Computed values

AM05 predicts that Sn2PbCaCs4Br12 (space group I4/mmm) (remark: doubtful: it includes the strain energy of another functional's geometry) has an energy of mixing from Cs2PbSnBr6 and Cs2CaSnBr6 in the P4/mmm structure of 2.239 meV/atom.